First-principles data

crystal, case, method, remark, apparent reaction barrier measured from the isolated neutral dangling bond and gaseous HCl [eV]
Si dangling bond back-bonded to three O atoms near the interface of SiO₂ on Si₀.₇₅Ge₀.₂₅(110) strained to Si, "4.3 Å into the amorphous SiO2 from interface 2, total charge 0, reaction: Si• + HCl → Si-Cl + H", r2SCAN, one path at one site in one model; an end point may not be fully relaxed; a higher saddle may be missing; not checked against measurements, 1.20